Calculated properties

a-SiO₂ with 4.1 Si-CH₃ groups/nm², etch step (*O)3Si(CH3) + HF(g) + HF(g) → (*O)3SiF + CH4(g) + HF(g) (HF replacing CH3, with a second HF as the proton's relay), four-coordinate Si site, Si-O = 1.62/1.64/1.67 Å and Si-C = 1.85 Å in the initial state, 1.85 Å bond dissociates, 1.45 nm² periodic cell; transition-state theory on HSE06-D3(BJ)//r2SCAN+rVV10 (remark: r2SCAN+rVV10 missed its lab check on barriers; may include the release of crowding strain; one patch of a glass that a learned potential made; one site of one small amorphous model); log10 of the forward rate constant (s⁻¹) at 25 °C, starting from the adsorbed reactant -27.9; log10 of the forward rate constant (s⁻¹) at 250 °C, starting from the adsorbed reactant -11.2; log10 of the forward rate constant (s⁻¹) at 600 °C, starting from the adsorbed reactant -2.3
step-and-terrace 4H-SiC(0001̄) surface, H-covered, with a step height of one bilayer, reaction H* + H* → H2(g) (recombinative desorption) at two neighbouring atoms of a step's edge (Si-H and Si-H), cell cross-section 2.62 nm² parallel to the surface; transition-state theory on RPBE//r2SCAN+rVV10 (remark: r2SCAN+rVV10 missed its lab check on barriers; a spin crossing wasn't calculated); log₁₀ of the first-order rate constant for barrier crossing at 1100 °C, in s⁻¹ 4.1; log₁₀ of the first-order rate constant for barrier crossing at 1350 °C, in s⁻¹ 5.7; log₁₀ of the first-order rate constant for barrier crossing at 1600 °C, in s⁻¹ 6.9
H-terminated Si(001)-(2×1) stepped surface whose SB step edges are not rebonded, reaction SnCl4(g) + H* → SnCl3* + HCl(g) (exchange with a surface group; the two bonds swap partners) at a surface Si atom at a step's edge, cell cross-section 4.73 nm² parallel to the surface; transition-state theory on HSE06-D3(BJ)//r2SCAN+rVV10 (remark: not checked against measurements); base-10 logarithm of the rate constant (s⁻¹) at 800 °C, with the adsorbed state as the initial state 5.9; base-10 logarithm of the rate constant (s⁻¹) at 1000 °C, with the adsorbed state as the initial state 7.1
otherwise H-covered Si/Ge(001)-(2×1) with 1 ML Si, reaction Cl* + H* → HCl(g) (recombinative desorption) with one atom from each of two neighbouring top atoms that aren't dimerised (SiH-Cl and SiH-H), cell cross-section 2.56 nm² parallel to the surface; transition-state theory on ωB97M-V//r2SCAN+rVV10 (remark: r2SCAN+rVV10 missed its lab check on barriers; a lower path may exist); log₁₀ of the first-order rate constant for barrier crossing at 300 °C, in s⁻¹ -7.9; log₁₀ of the first-order rate constant for barrier crossing at 400 °C, in s⁻¹ -4.8; log₁₀ of the first-order rate constant for barrier crossing at 500 °C, in s⁻¹ -2.5